First-principles data

Q: What does r²SCAN+rVV10 on r²SCAN geometries give for interstitially incorporated Ge in amorphous Si3N4 (energetically preferred site of each cell, arithmetic mean over cells) (remark: not checked against measurements; a learned potential made the glass; the guest binds to a flaw of the glass in some cells)?
A: The transition level above valence band (+2/0) is 1.24 eV.

Task: estimate the DD-r²SCAN result for a Mn interstitial in diamond-cubic germanium (#227) (ground-state structure at each charge state q).
Answer: transition level above valence band (+2/+1) 0.35 eV, pressure coefficient of the transition level's height above the valence band (+2/+1) -25 meV/GPa and pressure coefficient of the transition level's depth below the conduction band (+2/+1) 73 meV/GPa

Task: estimate the r²SCAN with HSE06 band edges + a polaron self-interaction correction result for a Bi-on-Pb substitution in PZT 50/50 (#160) (Wyckoff 3a site, 9-fold coordinated by O, mean neighbour distance 2.77 Å) (remark: spin-orbit coupling matters here, and is left out; a lower state may be missing; a charge may not be stable; the host's gap is unsure; the carriers probably lie mostly on the host's atoms; this method missed its lab check).
Answer: transition level above valence band (+1/0) 3.31 eV and transition level below conduction band (+1/0) 0.57 eV

Task: estimate the r²SCAN+rVV10 + SOC result for rhenium substituting for molybdenum next to one hydrogen adatom in free-standing monolayer 2H-MoSe2 (remark: the same atoms are lower as another defect; such values missed their lab check).
Answer: transition level above valence band (+2/+1) -0.17 eV, transition level below conduction band (+2/+1) 1.63 eV, transition level relative to the vacuum level (+2/+1) -5.65 eV, transition level above valence band (+1/0) 0.28 eV, transition level below conduction band (+1/0) 1.18 eV and transition level relative to the vacuum level (+1/0) -5.20 eV

Q: What does G0W0@r²SCAN + r²SCAN relaxation energies give for a Sn-on-Sr substitution in cubic STO (#221) (remark: the host's gap is unsure; not converged with the cell's size; not checked against measurements)?
A: The transition level above valence band (+2/0) is 1.98 eV.

Task: estimate the G0W0@r²SCAN + r²SCAN relaxation energies result for a Se-on-O substitution in m-zirconium dioxide (Wyckoff position 4e, coordinated by 3 Zr and 1 O at an average distance of 2.21 Å) (remark: an unsure finite-size correction; the host's gap may be too narrow; not converged with the cell's size; not checked against measurements).
Answer: transition level above valence band (+6/+4) 0.77 eV and transition level above valence band (+4/+2) 1.66 eV

Task: estimate the dielectric-dependent range-separated hybrid r²SCAN result for O/2H-WSe2 (adatom on a free-standing monolayer, εxx = εyy = +4%) (remark: the same atoms are lower as another defect; a charge is only barely stable; such values missed their lab check).
Answer: transition level above valence band (+1/0) 0.01 eV, transition level below conduction band (+1/0) 1.95 eV and transition level relative to the vacuum level (+1/0) -5.84 eV

Task: estimate the DFT-HSE06 result for a Fe interstitial in 4H-silicon carbide (ground-state structure at each charge state q) (remark: not checked against measurements).
Answer: transition level above valence band (+1/0) 1.96 eV, pressure coefficient of the transition level's height above the valence band (+1/0) 3 meV/GPa and pressure coefficient of the transition level's depth below the conduction band (+1/0) 0 meV/GPa